DFT results

With transition-state theory on rev-vdW-DF2//r2SCAN+rVV10, we obtain for the reaction [C2H3O2]* + HfCp2Cl2 → Cl* + [C2H3O2]Hf(C5H5)2Cl (HfCp2Cl2 = dichlorobis(cyclopentadienyl)hafnium) at a full inhibitor layer of acetic acid (bound by AcOH + OH* → C2H3O2* + H2O; 3.4 per nm²), less one molecule per cell, on a-SiO2 (4.1 OH/nm²) (1.45 nm² slab cell, gas phase at 10 Pa) (remark: not checked against measurements; one patch of a glass that a learned potential made; the slab has a lower form; with estimated vibrations) a log k (base 10, k in s⁻¹) for the surface reaction from the adsorbed state at 250 °C of -10.5.